Calculated properties

We ran DFT (PBE) on CaZn3Mn4O12 (Im-3) and found that its volume per atom is 9.8 Å³/atom.